Simulation summary

Formula & Symmetry & Method & Result & experiment \\
\hline
Hg$_4$AsI$_5$ & Cmce, no. 64 & r2SCAN+rVV10 shifted to the HSE06 gap & refractive index extrapolated to infinite wavelength 2.57; electronic dielectric constant 6.60; refractive index n (λ = 589 nm) 2.90; long-wavelength Δn 0.104; optical anisotropy Δn (589 nm) 0.168; direct-transition absorption onset at α = 1 × 10⁴ cm⁻¹ 2.33 eV & - \\
PdInTaO6 & P42nm & r2SCAN shifted to the HSE06 gap & refractive index extrapolated to infinite wavelength 2.49; electronic dielectric constant 6.18; refractive index n (λ = 589 nm) 2.67; long-wavelength Δn 0.161; optical anisotropy Δn (589 nm) 0.174; direct-transition absorption onset at α = 1 × 10⁴ cm⁻¹ 2.77 eV & - \\
Fe(NH$_3$)$_2$C$_2$O$_4$ & C2/c, no. 15 & r2SCAN+U+rVV10 shifted to the HSE06 gap & refractive index extrapolated to infinite wavelength 1.59; electronic dielectric constant 2.52; refractive index n (λ = 589 nm) 1.63; long-wavelength Δn 0.134; optical anisotropy Δn (589 nm) 0.182; direct-transition absorption onset at α = 1 × 10⁴ cm⁻¹ 2.71 eV & - \\
Na3PaU2N6 & C2/m & r2SCAN shifted to the HSE06 gap & refractive index extrapolated to infinite wavelength 2.36; electronic dielectric constant 5.56; refractive index n (λ = 589 nm) 2.45; long-wavelength Δn 0.409; optical anisotropy Δn (589 nm) 0.457; reciprocal dispersive power 17 & - \\
WUCsO$_6$ & Imma, no. 74 & r2SCAN+U shifted to the HSE06 gap & refractive index extrapolated to infinite wavelength 2.07; electronic dielectric constant 4.27; refractive index n (λ = 589 nm) 2.14; long-wavelength Δn 0.033; optical anisotropy Δn (589 nm) 0.032; direct-transition absorption onset at α = 1 × 10⁴ cm⁻¹ 4.08 eV & - \\
Cr$_{12}$Ga$_2$Zn$_3$S$_{24}$ & I-4m2, no. 119 & r2SCAN shifted to the HSE06 gap & refractive index extrapolated to infinite wavelength 2.83; electronic dielectric constant 7.99; refractive index n (λ = 589 nm) 3.24; long-wavelength Δn 0.009; optical anisotropy Δn (589 nm) 0.046; direct-transition absorption onset at α = 1 × 10⁴ cm⁻¹ 2.17 eV & - \\
strontium iron niobate (Sr$_2$FeNbO$_6$) & Fm-3m, no. 225 & r2SCAN+U shifted to the HSE06 gap & refractive index extrapolated to infinite wavelength 2.15; electronic dielectric constant 4.62; refractive index n (λ = 589 nm) 2.23; reciprocal dispersive power 20; direct-transition absorption onset at α = 1 × 10⁴ cm⁻¹ 3.61 eV; calculated offset of the absorption onset above the band gap 0.10 eV & - \\
BaBe2Si2O7 & Pnma & r2SCAN shifted to the HSE06 gap & refractive index extrapolated to infinite wavelength 1.68; electronic dielectric constant 2.81; refractive index n (λ = 589 nm) 1.69; long-wavelength Δn 0.015; optical anisotropy Δn (589 nm) 0.016; reciprocal dispersive power 77 & BaBe2Si2O7 (barylite): size of the birefringence = 0.013 (single crystal); BaBe2Si2O7 (barylite, orthorhombic): refractive index = 1.7 (at 589 nm, single value) \\
GaSc$_3$S$_6$ & Cmc2$_1$, no. 36 & r2SCAN shifted to the HSE06 gap & refractive index extrapolated to infinite wavelength 2.65; electronic dielectric constant 7.00; refractive index n (λ = 589 nm) 2.85; long-wavelength Δn 0.055; optical anisotropy Δn (589 nm) 0.069; direct-transition absorption onset at α = 1 × 10⁴ cm⁻¹ 2.82 eV & - \\
SrLaCuSe3 & Pnma & r2SCAN+rVV10 shifted to the HSE06 gap & refractive index extrapolated to infinite wavelength 2.68; electronic dielectric constant 7.20; refractive index n (λ = 589 nm) 2.92; long-wavelength Δn 0.052; optical anisotropy Δn (589 nm) 0.103; direct-transition absorption onset at α = 1 × 10⁴ cm⁻¹ 1.61 eV & - \\
Cs3Bi(PO4)2 & P-3m1 & r2SCAN shifted to the HSE06 gap + spin-orbit coupling & refractive index extrapolated to infinite wavelength 1.76; electronic dielectric constant 3.09; refractive index n (λ = 589 nm) 1.79; long-wavelength Δn 0.012; optical anisotropy Δn (589 nm) 0.011; reciprocal dispersive power 37 & - \\
PuCdRbBr$_6$ & P-31c, no. 163 & r2SCAN+rVV10 shifted to the HSE06 gap & refractive index extrapolated to infinite wavelength 1.71; electronic dielectric constant 2.93; refractive index n (λ = 589 nm) 1.74; long-wavelength Δn 0.026; optical anisotropy Δn (589 nm) 0.030; reciprocal dispersive power 40 & - \\
ULi$_2$K$_2$Te$_4$ & C2/m, no. 12 & r2SCAN+rVV10 shifted to the HSE06 gap & refractive index extrapolated to infinite wavelength 2.35; electronic dielectric constant 5.54; refractive index n (λ = 589 nm) 2.66; long-wavelength Δn 0.103; optical anisotropy Δn (589 nm) 0.215; direct-transition absorption onset at α = 1 × 10⁴ cm⁻¹ 2.09 eV & - \\
VTiInI$_6$ & C2, no. 5 & r2SCAN+U+rVV10 shifted to the HSE06 gap & refractive index extrapolated to infinite wavelength 2.37; electronic dielectric constant 5.59; refractive index n (λ = 589 nm) 2.28; long-wavelength Δn 0.048; optical anisotropy Δn (589 nm) 0.141; direct-transition absorption onset at α = 1 × 10⁴ cm⁻¹ 1.67 eV & - \\
PaLiKTe$_3$ & Cmcm, no. 63 & r2SCAN+rVV10 shifted to the HSE06 gap & refractive index extrapolated to infinite wavelength 2.38; electronic dielectric constant 5.65; refractive index n (λ = 589 nm) 2.53; long-wavelength Δn 0.184; optical anisotropy Δn (589 nm) 0.240; direct-transition absorption onset at α = 1 × 10⁴ cm⁻¹ 2.56 eV & - \\
strontium tetrachloroaluminate (SrAl$_2$Cl$_8$) & I4$_1$/acd, no. 142 & r2SCAN+rVV10 shifted to the HSE06 gap & refractive index extrapolated to infinite wavelength 1.62; electronic dielectric constant 2.61; refractive index n (λ = 589 nm) 1.63; long-wavelength Δn 0.004; optical anisotropy Δn (589 nm) 0.004; reciprocal dispersive power 51 & - \\
PuCs$_3$Br$_7$ & Cm, no. 8 & r2SCAN+rVV10 shifted to the HSE06 gap & refractive index extrapolated to infinite wavelength 1.81; electronic dielectric constant 3.29; refractive index n (λ = 589 nm) 1.98; long-wavelength Δn 0.051; optical anisotropy Δn (589 nm) 0.179; direct-transition absorption onset at α = 1 × 10⁴ cm⁻¹ 1.81 eV & - \\
BiPdCl6 & C2/m & r2SCAN+rVV10 shifted to the HSE06 gap & refractive index extrapolated to infinite wavelength 2.49; electronic dielectric constant 6.22; long-wavelength Δn 0.684; optical anisotropy Δn (589 nm) 1.368; direct-transition absorption onset at α = 1 × 10⁴ cm⁻¹ 1.34 eV; calculated offset of the absorption onset above the band gap 0.19 eV & - \\
C8H10N4 & P21/c & r2SCAN+rVV10 shifted to the HSE06 gap & refractive index extrapolated to infinite wavelength 1.88; electronic dielectric constant 3.52; refractive index n (λ = 589 nm) 1.94; long-wavelength Δn 0.329; optical anisotropy Δn (589 nm) 0.387; reciprocal dispersive power 18 & - \\
beta-MgCl2 & P-3m1 & r2SCAN+rVV10 shifted to the HSE06 gap & refractive index extrapolated to infinite wavelength 1.71; electronic dielectric constant 2.93; refractive index n (λ = 589 nm) 1.73; long-wavelength Δn 0.024; optical anisotropy Δn (589 nm) 0.025; reciprocal dispersive power 53 & MgCl2 (hexagonal): refractive index = 1.59 (at 589 nm, lower of two listed values) \\
LuAP (LuAlO$_3$) & P6$_3$/mmc, no. 194 & r2SCAN shifted to the HSE06 gap & refractive index extrapolated to infinite wavelength 1.86; electronic dielectric constant 3.45; refractive index n (λ = 589 nm) 1.88; long-wavelength Δn 0.048; optical anisotropy Δn (589 nm) 0.049; reciprocal dispersive power 56 & LuAlO3 (Pnma): refractive index = 1.94 (single crystal, at 365 nm, Ce-activated) \\
BiNi$_2$Sc$_2$Sb & Pm, no. 6 & r2SCAN shifted to the HSE06 gap + spin-orbit coupling & refractive index extrapolated to infinite wavelength 4.28; electronic dielectric constant 18.3; refractive index n (λ = 589 nm) 4.63; long-wavelength Δn 0.005; optical anisotropy Δn (589 nm) 0.095; direct-transition absorption onset at α = 1 × 10⁴ cm⁻¹ 1.05 eV & - \\
K3Au3Bi2 & R-3m & r2SCAN shifted to the HSE06 gap + spin-orbit coupling & refractive index extrapolated to infinite wavelength 3.61; electronic dielectric constant 13.0; refractive index n (λ = 589 nm) 4.51; long-wavelength Δn 0.061; optical anisotropy Δn (589 nm) 0.037; direct-transition absorption onset at α = 1 × 10⁴ cm⁻¹ 0.84 eV & - \\
CsSrTaS4 & P21/m & r2SCAN+rVV10 shifted to the HSE06 gap & refractive index extrapolated to infinite wavelength 2.11; electronic dielectric constant 4.45; refractive index n (λ = 589 nm) 2.21; long-wavelength Δn 0.047; optical anisotropy Δn (589 nm) 0.058; reciprocal dispersive power 14 & - \\
ZnRb$_2$O$_2$ & P2$_1$/c, no. 14 & r2SCAN shifted to the HSE06 gap & refractive index extrapolated to infinite wavelength 1.73; electronic dielectric constant 2.99; refractive index n (λ = 589 nm) 1.78; long-wavelength Δn 0.046; optical anisotropy Δn (589 nm) 0.049; reciprocal dispersive power 17 & - \\
In$_2$LiAsO$_6$ & R3, no. 146 & r2SCAN shifted to the HSE06 gap & refractive index extrapolated to infinite wavelength 1.91; electronic dielectric constant 3.66; refractive index n (λ = 589 nm) 1.95; long-wavelength Δn 0.035; optical anisotropy Δn (589 nm) 0.036; reciprocal dispersive power 36 & - \\
CsScP2S7 & C2 & r2SCAN+rVV10 shifted to the HSE06 gap & refractive index extrapolated to infinite wavelength 2.19; electronic dielectric constant 4.81; refractive index n (λ = 589 nm) 2.29; long-wavelength Δn 0.107; optical anisotropy Δn (589 nm) 0.140; reciprocal dispersive power 16 & - \\
Al$_3$NpB$_4$O$_{12}$ & C2, no. 5 & r2SCAN shifted to the HSE06 gap & refractive index extrapolated to infinite wavelength 1.74; electronic dielectric constant 3.03; refractive index n (λ = 589 nm) 1.76; long-wavelength Δn 0.073; optical anisotropy Δn (589 nm) 0.078; reciprocal dispersive power 65 & - \\
RuBa$_2$O$_2$Se$_2$ & C2/m, no. 12 & r2SCAN shifted to the HSE06 gap & refractive index extrapolated to infinite wavelength 2.63; electronic dielectric constant 6.93; refractive index n (λ = 589 nm) 3.14; long-wavelength Δn 0.457; optical anisotropy Δn (589 nm) 0.864; direct-transition absorption onset at α = 1 × 10⁴ cm⁻¹ 2.01 eV & - \\
NaBC$_6$H$_3$F$_5$ & P2$_1$, no. 4 & r2SCAN+rVV10 shifted to the HSE06 gap & refractive index extrapolated to infinite wavelength 1.65; electronic dielectric constant 2.73; refractive index n (λ = 589 nm) 1.69; long-wavelength Δn 0.241; optical anisotropy Δn (589 nm) 0.265; reciprocal dispersive power 29 & - \\
KPuTiO5 & C2/c & r2SCAN shifted to the HSE06 gap & refractive index extrapolated to infinite wavelength 2.04; electronic dielectric constant 4.15; refractive index n (λ = 589 nm) 2.14; long-wavelength Δn 0.201; optical anisotropy Δn (589 nm) 0.289; direct-transition absorption onset at α = 1 × 10⁴ cm⁻¹ 2.68 eV & - \\
Mg$_2$BaF$_6$ & P4/mmm, no. 123 & r2SCAN shifted to the HSE06 gap & refractive index extrapolated to infinite wavelength 1.42; electronic dielectric constant 2.03; refractive index n (λ = 589 nm) 1.43; long-wavelength Δn 0.002; optical anisotropy Δn (589 nm) 0.002; reciprocal dispersive power 110 & - \\